At the optB88-vdW//rev-vdW-DF2 level, the reaction MoF5* → MoF4* + F* on Mo(110) precovered with 23.2 B per nm² (1.12 nm² cell) (remark: the same calculation in rev-vdW-DF2 missed its lab check on clean surfaces' barriers; the saddle has no imaginary mode on a rigid slab) shows an apparent activation barrier, referenced to the gas-phase reactant of -2.12 eV and a ΔETS relative to the clean surface (gas-phase reference for both) of 1.87 eV. According to optB88-vdW//rev-vdW-DF2, the reaction Ru(C6H6)(chd)* → Ru(chd)* + C6H6* on Ru(0001) precovered with 5.0 O per nm² (1.59 nm² cell, chd: 1,3-cyclohexadiene) (remark: the same calculation in rev-vdW-DF2 missed its lab check on clean surfaces' barriers; any barrier to entering the layer is left out; DFT didn't follow the whole path; the saddle is mainly another motion than the bond's breaking) has an apparent activation barrier, referenced to the gas-phase reactant of -0.38 eV. At the optB88-vdW//rev-vdW-DF2 level, BH3(a) → BH2(a) + H(a) on the Rh(111) surface with a preadsorbed boron density of 23.8 atoms/nm² (1.01 nm² cell) (remark: the same calculation in rev-vdW-DF2 missed its lab check on clean surfaces' barriers; the layer has a lower arrangement that the search missed; the surface itself rearranges; counts from the reactant's rearranged layer; the top may be too high, as its layer is in a higher form than the reactant's) shows an apparent activation barrier, referenced to the gas-phase reactant of -1.59 eV and a ΔETS relative to the clean surface (gas-phase reference for both) of 0.78 eV.